PBE0-D3(BJ) on r²SCAN+rVV10 geometries predicts that one HF molecule in As₂Se₃ glass (remark: not checked against measurements; a learned potential made the glass; in some cells a lower path may be missing, or the gas only turns or shifts at the saddle) has a gas permeation barrier, taken as the maximum insertion energy along the easiest path through the glass with respect to the free gas (median of 5 supercells) of 0.27 eV and a median diffusion barrier over 5 cells (highest point on the lowest-barrier path through the glass, relative to the lowest-energy site) of 0.72 eV.